Calculated properties

crystal	space group	system	functional	calculated E_g [eV]
trigonal Bi2Cd2Sr	P-3m1	-	hybrid DFT (HSE06)	0.00
cubic Ba6MgO2Pb	Fm-3m	ε_biax = -1% in the (001) plane	AM05	0.00